First-principles data

[PET-MAD-S 1.6+D3(BJ) (machine-learned potential)] AgAl2AuS4 (space group I-4): heat of formation = -0.9 eV/atom
[WC] As2Ru2Sr (space group I4/mmm) (remark: doubtful: it includes the strain energy of another functional's geometry): heat of formation = -0.7 eV/atom
[HSE] Al4NbW3 (space group Pm): heat of formation = -0.1 eV/atom
[rVV10+SOC] Ga3InPSb3 (space group P3m1): heat of formation = -0.1 eV/atom
[LAK] SSc2Te2 (space group C2/c) (remark: doubtful: it includes the strain energy of another functional's geometry): heat of formation = -1.5 eV/atom
[GAM] AgAuCdGeTe4 (space group I-4): heat of formation = -0.1 eV/atom
[SevenNet-l3i5+D3(BJ) (machine-learned potential)] AuLaO3 (space group P21/m): heat of formation = -1.9 eV/atom
[vdW-DF-C09] Hf2S4SnTe2 (space group Cm) (remark: doubtful: it includes the strain energy of another functional's geometry): heat of formation = -1.1 eV/atom
[r²SCAN] AsCaN4P (space group Cc): heat of formation = -0.5 eV/atom
[r²SCAN] HfLa2N2O4Zr (space group C2): heat of formation = -3.1 eV/atom
[GGA-PBEsol] CdScS2 (space group R-3m): heat of formation = -1.2 eV/atom
[LAK] AgGa2Pd2 (space group P-3m1) (remark: doubtful: it includes the strain energy of another functional's geometry): heat of formation = -0.3 eV/atom
[MACE-MPA-0 (machine-learned potential)] AlGa2Sr2 (space group Immm) (remark: doubtful: it relaxed to a cell whose proportions differ from the given one's by over 8%): heat of formation = -0.4 eV/atom
[GGA-PBEsol] Cd2Cl6Mg3Zn (space group C2/m) (remark: doubtful: it relaxed to a cell whose proportions differ from the given one's by over 8%): heat of formation = -1.2 eV/atom
[HSE] ordered InP0.4As0.6 (space group I-4m2): heat of formation = -0.3 eV/atom
[r²SCAN] CN2Nb3V (space group Immm): heat of formation = -0.9 eV/atom
[PET-OMat-S (machine-learned potential)] HfSnTi (space group I4mm): heat of formation = -0.3 eV/atom
[MACE-MPA-0 (machine-learned potential)] AlGaMg3Se6 (space group R3m): heat of formation = -0.9 eV/atom
[MS-PBEl] Zr2Ru3PtSi3 (space group Amm2) (remark: doubtful: it includes the strain energy of another functional's geometry): heat of formation = -0.8 eV/atom
[GGA-PBEsol] GePtSiTi (space group Pmn21): heat of formation = -0.6 eV/atom
[r²SCAN] CuGeNb (space group I4/mmm): heat of formation = -0.3 eV/atom
[vdW-DF-cx] Ag2S2Te2TiZn (space group Fmm2) (remark: doubtful: it includes the strain energy of another functional's geometry): heat of formation = -0.4 eV/atom
[PET-OMat-S (machine-learned potential)] AgCuSe4Tl2 (space group I-42m): heat of formation = -0.2 eV/atom
[GGA-PBEsol] FNaRb2Te (space group P4/mmm): heat of formation = -1.6 eV/atom
[HSE] CaPdN (space group P4/mmm) (remark: doubtful: it includes the strain energy of another functional's geometry): heat of formation = -0.5 eV/atom
[WC] AgIF6 (space group Fm-3m) (remark: doubtful: it includes the strain energy of another functional's geometry): heat of formation = -1.4 eV/atom
[HSE] Ag2S2Se2SiZn (space group C2): heat of formation = -0.6 eV/atom
[GGA-PBEsol] HfWPtS6 (space group P3m1) (remark: doubtful: it includes the strain energy of another functional's geometry): heat of formation = -0.9 eV/atom
[GGA-PBEsol] F6SrZr (space group Fm-3m): heat of formation = -3.9 eV/atom
[DFT-LDA] Sn3Ge7 (space group R3m): heat of formation = 0.1 eV/atom
[r2SCAN+SOC] BaRhZn2 (space group R-3m): heat of formation = -0.4 eV/atom
[GGA-PBEsol] Ba2NbO6Ta (space group Fm-3m): heat of formation = -3.0 eV/atom